We ran DFT-HSE06 on the (F_O–Zr_La) defect complex in hexagonal lanthanum oxide (P3̄m1) (in its lowest form at each charge) (remark: not checked against measurements) and found that its lowest principal value of the elastic dipole (positive if it expands the crystal) (charge 0) is -2.2 eV, its middle principal value of the elastic dipole (positive if it expands the crystal) (charge 0) is 1.2 eV and its highest principal value of the elastic dipole (positive if it expands the crystal) (charge 0) is 3.5 eV.
When the (C_O–Ge_Al) defect complex in alpha-alumina (R3̄c) (in its lowest form at each charge) is calculated with DD-r2SCAN (remark: the supercell may bias an open shell's anisotropy; not checked against measurements), the lowest principal value of the elastic dipole (positive if it expands the crystal) (charge +1, Fermi level at the valence band top) is 6.0 eV, the middle principal value of the elastic dipole (positive if it expands the crystal) (charge +1, Fermi level at the valence band top) is 8.3 eV and the highest principal value of the elastic dipole (positive if it expands the crystal) (charge +1, Fermi level at the valence band top) is 19.1 eV.
We ran DFT-HSE06 on the (N_O–Sn_Hf) defect complex in m-hafnium oxide (in its lowest form at each charge) (remark: not checked against measurements) and found that its lowest principal value of the elastic dipole (positive if it expands the crystal) (charge -1, Fermi level at the valence band top) is -1.0 eV, its middle principal value of the elastic dipole (positive if it expands the crystal) (charge -1, Fermi level at the valence band top) is 3.6 eV and its highest principal value of the elastic dipole (positive if it expands the crystal) (charge -1, Fermi level at the valence band top) is 8.8 eV.
We ran DFT-HSE06 on Taᵢ in zinc-blende boron arsenide (in the lowest form on its migration path) (remark: not checked against measurements) and found that its lowest principal value of the elastic dipole (positive if it expands the crystal) (charge +1, Fermi level at the valence band top) is 12.8 eV, its middle principal value of the elastic dipole (positive if it expands the crystal) (charge +1, Fermi level at the valence band top) is 12.8 eV and its highest principal value of the elastic dipole (positive if it expands the crystal) (charge +1, Fermi level at the valence band top) is 39.8 eV.
We ran DFT-HSE06 on the (Si_C–Cᵢ) defect complex in cubic carbon (Fd3̄m) (in its lowest form at each charge) and found that its lowest principal value of the elastic dipole (positive if it expands the crystal) (charge -2, Fermi level at the valence band top) is 29.5 eV, its middle principal value of the elastic dipole (positive if it expands the crystal) (charge -2, Fermi level at the valence band top) is 40.3 eV and its highest principal value of the elastic dipole (positive if it expands the crystal) (charge -2, Fermi level at the valence band top) is 98.2 eV.
When the (Na_Cu–Zn_Cu) defect complex in cubic cuprous oxide (Pn3̄m) (in its lowest form at each charge) is calculated with HSEsol (remark: not checked against measurements), the lowest principal value of the elastic dipole (positive if it expands the crystal) (charge +1, Fermi level at the valence band top) is 7.0 eV, the middle principal value of the elastic dipole (positive if it expands the crystal) (charge +1, Fermi level at the valence band top) is 8.0 eV and the highest principal value of the elastic dipole (positive if it expands the crystal) (charge +1, Fermi level at the valence band top) is 9.5 eV.
We ran DFT-r2SCAN on interstitial C in zinc-blende InP (F-43m) (in the lowest form on its migration path) (remark: a rival form or path lies close; this method missed its lab check) and found that its lowest principal value of the elastic dipole (positive if it expands the crystal) (charge +2, Fermi level at the valence band top) is 10.1 eV, its middle principal value of the elastic dipole (positive if it expands the crystal) (charge +2, Fermi level at the valence band top) is 10.4 eV and its highest principal value of the elastic dipole (positive if it expands the crystal) (charge +2, Fermi level at the valence band top) is 10.4 eV.
When the (Fe_Ga–V_N) defect complex in wurtzite gallium nitride (in its lowest form at each charge) is calculated with DFT-r2SCAN (remark: not checked against measurements), the lowest principal value of the elastic dipole (positive if it expands the crystal) (charge +1, Fermi level at the valence band top) is -3.1 eV, the middle principal value of the elastic dipole (positive if it expands the crystal) (charge +1, Fermi level at the valence band top) is -0.1 eV and the highest principal value of the elastic dipole (positive if it expands the crystal) (charge +1, Fermi level at the valence band top) is 0.6 eV.
When B on Ge's site next to S on Ge's site in diamond-cubic Ge (Fd-3m) (in its lowest form at each charge) is calculated with DFT-HSE06, the lowest principal value of the elastic dipole (positive if it expands the crystal) (charge 0) is -12.3 eV, the middle principal value of the elastic dipole (positive if it expands the crystal) (charge 0) is -11.9 eV and the highest principal value of the elastic dipole (positive if it expands the crystal) (charge 0) is -1.8 eV.
We ran DD-r2SCAN on B on Si's site next to Be on Si's site in 4H-SiC (P63mc) (in its lowest form at each charge) (remark: the pair may not be bound; not checked against measurements) and found that its lowest principal value of the elastic dipole (positive if it expands the crystal) (charge -2, Fermi level at the valence band top) is -12.0 eV, its middle principal value of the elastic dipole (positive if it expands the crystal) (charge -2, Fermi level at the valence band top) is -10.0 eV and its highest principal value of the elastic dipole (positive if it expands the crystal) (charge -2, Fermi level at the valence band top) is -2.6 eV.
We ran DFT-r2SCAN on the (C_N–Y_Al) defect complex in wurtzite aluminum nitride (P6₃mc) (in its lowest form at each charge) (remark: not checked against measurements) and found that its lowest principal value of the elastic dipole (positive if it expands the crystal) (charge 0) is 13.4 eV, its middle principal value of the elastic dipole (positive if it expands the crystal) (charge 0) is 24.6 eV and its highest principal value of the elastic dipole (positive if it expands the crystal) (charge 0) is 24.6 eV.
When Sb_Y in C-type yttrium oxide (in its lowest form at each charge) is calculated with DD-r2SCAN (remark: not checked against measurements), the lowest principal value of the elastic dipole (positive if it expands the crystal) (charge +2, Fermi level at the valence band top) is -10.6 eV, the middle principal value of the elastic dipole (positive if it expands the crystal) (charge +2, Fermi level at the valence band top) is -10.6 eV and the highest principal value of the elastic dipole (positive if it expands the crystal) (charge +2, Fermi level at the valence band top) is -7.6 eV.
We ran DFT-HSE06 on the (Mg_Zn–V_Zn) defect complex in zinc-blende ZnS (in the lowest form on its migration path) (remark: a rival form or path lies close; not checked against measurements) and found that its lowest principal value of the elastic dipole (positive if it expands the crystal) (charge -2, Fermi level at the valence band top) is -1.5 eV, its middle principal value of the elastic dipole (positive if it expands the crystal) (charge -2, Fermi level at the valence band top) is -0.9 eV and its highest principal value of the elastic dipole (positive if it expands the crystal) (charge -2, Fermi level at the valence band top) is -0.7 eV.
When Rh_Zn in wurtzite zinc oxide (P6₃mc) (in its lowest form at each charge) is calculated with DFT-r2SCAN (remark: not checked against measurements), the lowest principal value of the elastic dipole (positive if it expands the crystal) (charge 0) is 5.2 eV, the middle principal value of the elastic dipole (positive if it expands the crystal) (charge 0) is 5.3 eV and the highest principal value of the elastic dipole (positive if it expands the crystal) (charge 0) is 5.3 eV.
We ran DFT-r2SCAN on the (Cl_O–Nb_Zr) defect complex in monoclinic zirconia (in its lowest form at each charge) (remark: the supercell may bias an open shell's anisotropy; not checked against measurements) and found that its lowest principal value of the elastic dipole (positive if it expands the crystal) (charge +1, Fermi level at the valence band top) is -5.1 eV, its middle principal value of the elastic dipole (positive if it expands the crystal) (charge +1, Fermi level at the valence band top) is 0.7 eV and its highest principal value of the elastic dipole (positive if it expands the crystal) (charge +1, Fermi level at the valence band top) is 16.8 eV.
We ran DFT-HSE06 on the (N_O–Hᵢ) defect complex in sinoite (disilicon dinitride oxide) (in its lowest form at each charge) (remark: the supercell may bias an open shell's anisotropy; not checked against measurements) and found that its lowest principal value of the elastic dipole (positive if it expands the crystal) (charge +1, Fermi level at the valence band top) is -1.4 eV, its middle principal value of the elastic dipole (positive if it expands the crystal) (charge +1, Fermi level at the valence band top) is -0.9 eV and its highest principal value of the elastic dipole (positive if it expands the crystal) (charge +1, Fermi level at the valence band top) is 0.3 eV.
We ran DD-r2SCAN on the (Ti_Mg–Hᵢ) defect complex in rock-salt magnesium oxide (in its lowest form at each charge) (remark: not checked against measurements) and found that its lowest principal value of the elastic dipole (positive if it expands the crystal) (charge +1, Fermi level at the valence band top) is 2.7 eV, its middle principal value of the elastic dipole (positive if it expands the crystal) (charge +1, Fermi level at the valence band top) is 7.8 eV and its highest principal value of the elastic dipole (positive if it expands the crystal) (charge +1, Fermi level at the valence band top) is 7.8 eV.
When the (P_Te–V_Zn) defect complex in cubic zinc telluride (in its lowest form at each charge) is calculated with DFT-HSE06 (remark: the pair may not be bound; not checked against measurements), the lowest principal value of the elastic dipole (positive if it expands the crystal) (charge -3, Fermi level at the valence band top) is -9.2 eV, the middle principal value of the elastic dipole (positive if it expands the crystal) (charge -3, Fermi level at the valence band top) is -9.2 eV and the highest principal value of the elastic dipole (positive if it expands the crystal) (charge -3, Fermi level at the valence band top) is -8.0 eV.
We ran DD-r2SCAN on the (P_Si–Hᵢ) defect complex in zircon-type ZrSiO₄ (in its lowest form at each charge) (remark: not checked against measurements) and found that its lowest principal value of the elastic dipole (positive if it expands the crystal) (charge 0) is -3.8 eV, its middle principal value of the elastic dipole (positive if it expands the crystal) (charge 0) is 0.6 eV and its highest principal value of the elastic dipole (positive if it expands the crystal) (charge 0) is 3.8 eV.
We ran DFT-r2SCAN on Sᵢ in c-boron nitride (in the lowest form on its migration path) (remark: a rival form or path lies close; not checked against measurements) and found that its lowest principal value of the elastic dipole (positive if it expands the crystal) (charge +2, Fermi level at the valence band top) is 39.5 eV, its middle principal value of the elastic dipole (positive if it expands the crystal) (charge +2, Fermi level at the valence band top) is 42.9 eV and its highest principal value of the elastic dipole (positive if it expands the crystal) (charge +2, Fermi level at the valence band top) is 65.8 eV.
When Hf_Ga in cubic gallium phosphide (in its lowest form at each charge) is calculated with DFT-HSE06 (remark: not checked against measurements), the lowest principal value of the elastic dipole (positive if it expands the crystal) (charge 0) is 5.4 eV, the middle principal value of the elastic dipole (positive if it expands the crystal) (charge 0) is 5.4 eV and the highest principal value of the elastic dipole (positive if it expands the crystal) (charge 0) is 8.3 eV.
When the (N_O–P_Si) defect complex in hafnon (hafnium silicate) (in its lowest form at each charge) is calculated with DFT-HSE06 (remark: not checked against measurements), the lowest principal value of the elastic dipole (positive if it expands the crystal) (charge -2, Fermi level at the valence band top) is 9.0 eV, the middle principal value of the elastic dipole (positive if it expands the crystal) (charge -2, Fermi level at the valence band top) is 9.5 eV and the highest principal value of the elastic dipole (positive if it expands the crystal) (charge -2, Fermi level at the valence band top) is 22.6 eV.
We ran DFT-HSE06 on Beᵢ in argutite (germanium dioxide) (in the lowest form on its migration path) (remark: not checked against measurements) and found that its lowest principal value of the elastic dipole (positive if it expands the crystal) (charge +2, Fermi level at the valence band top) is 7.2 eV, its middle principal value of the elastic dipole (positive if it expands the crystal) (charge +2, Fermi level at the valence band top) is 11.6 eV and its highest principal value of the elastic dipole (positive if it expands the crystal) (charge +2, Fermi level at the valence band top) is 11.6 eV.
When interstitial vanadium (V, which isn't a vacancy) in CaF2 (Fm-3m) (in the lowest form on its migration path) is calculated with DFT-r2SCAN (remark: depends on the cell's size; the supercell may bias an open shell's anisotropy; not checked against measurements), the lowest principal value of the elastic dipole (positive if it expands the crystal) (charge +2, Fermi level at the valence band top) is 8.9 eV, the middle principal value of the elastic dipole (positive if it expands the crystal) (charge +2, Fermi level at the valence band top) is 8.9 eV and the highest principal value of the elastic dipole (positive if it expands the crystal) (charge +2, Fermi level at the valence band top) is 16.4 eV.